First-principles data

Q: What does r2SCAN+U give for MgNiO2 [R-3m] (temperature: 300)?
A: The four-phonon contribution to the total scattering rate of heat-carrying phonons at 300 K (BTE, r2SCAN+U) is 5.9 %, the mean free path at which the normalized cumulative κ_ph reaches 0.5 at 300 K in r²SCAN+U BTE calculations is 44.2 nm and the enhancement of lattice thermal conductivity by isotopic purification at 300 K (r2SCAN+U) is 6.1 %.

Q: What does r2SCAN give for O5PV [No. 129]?
A: The net magnetization is 0.0 μB/atom.